Computed values

In2GaAs3 (space group Imm2) by r2SCAN => E_form -0.4 eV/atom
SnZrSe₄, isolated sheet, +2% uniaxial strain in its plane, at right angles to a shortest lattice vector by PBEsol => N(E) within ~0.2 eV of E_F 0.192 states/eV per atom, total energy per atom referenced to zero strain 2.527 meV/atom, uniaxial stress (tension positive) 1.010 N/m
monoclinic Ga₂In₂PSbAs₂ (space group C2, No. 5), at 4 GPa by HSEsol => computed minimum direct band gap 0.894 eV
hexagonal-diamond Ge (space group P6₃/mmc, No. 194) by GFN1-xTB (tight binding) => C44 26.76 GPa, Hill-averaged Poisson ratio 0.307, theoretical Vickers hardness (H_v, empirical model) 4.679 GPa, speed of sound (longitudinal, polycrystalline) 4.737 km s⁻¹, speed of sound (shear waves, polycrystal) 2.501 km s⁻¹, Debye temperature Θ_D from the average sound velocity 287.2 K; vs measured: Ge (3-layer polytype, Fd-3m): Debye temperature = 360 K (calorimetric, fitted where Cm = half of 3R); Ge (Fd-3m): longitudinal speed of sound = 5.41 km/s, transverse speed of sound = 3.1 km/s (293 K); Ge (diamond, Fd-3m): Poisson's ratio = 0.27 (300 K), Vickers hardness = 780 kgf/mm²
Ge2Si (space group C2/m) by PET-OMAD-S (machine-learned potential) => bulk modulus K 71 GPa
trigonal Co₂Ir (space group P-3m1, No. 164) by PBEsol (remark: not the ground state) => N(E) within ~0.2 eV of E_F 1.322 states/eV per atom, Fermi-surface average of v_F 3.160 10⁵ m/s, spin polarization near the Fermi level -17.59 %, G_Hill 145.6 GPa, modulus of elasticity (Hill average) 369.6 GPa, C11 536.0 GPa
InB3N4 (space group Pmm2) by rev-vdW-DF2 => density ρ 3.698 g/cm3, avg. NN distance r_NN 1.526 angstrom, lattice parameter a 2.690 angstrom, lattice parameter b 6.613 angstrom, c-axis lattice parameter 5.131 angstrom, average distance from the In site to its 3 nearest neighbors 1.889 angstrom
WTiV2O8 (space group Cmmm) by PBE (remark: doubtful: it includes the strain energy of another functional's geometry) => E_form -2.4 eV/atom
tetragonal AgScCs₂Cl₆ (space group P4/mmm, No. 123) by PET-OMat-S (machine-learned potential) => bulk modulus K 19 GPa
rhombohedral SnHg₂NiLi₄ (space group R3m, No. 160), -0.8% uniaxial strain along [0001] by r2SCAN => average volume per atom 16 Å³/atom
trigonal Ge₃S₂Se (space group P-3m1, No. 164) by optB88-vdW (remark: without LO-TO splitting) => highest-frequency Γ mode without LO–TO splitting 245 cm^-1
B2 PtSc by PBE => C44 53.45 GPa, Hill-averaged Poisson ratio 0.362, speed of sound (longitudinal, polycrystalline) 4.195 km s⁻¹, speed of sound (shear waves, polycrystal) 1.953 km s⁻¹, Debye temperature Θ_D from the average sound velocity 249.7 K; vs measured: Debye temperature = 227 K (CsCl type, calorimetric, extrapolated to 0 K)